First-principles data

Compound; Symmetry; Theory; Remark; Result
RuIn3; P4_2/mnm, no. 136; HSE; -; calculated Eg 0.54 eV
AlB2-type erbium disilicide; -; revPBE; -; V/N 19.1 A^3/atom
kyawthuite (bismuth antimonate); C2/c, no. 15; BEEF-vdW; -; formation energy from the elements -1.34 eV per atom
tantalum trichloride; C2/m, no. 12; B3LYP; it relaxed far from the starting structure; m_spin(Ta) 0.00 μ_B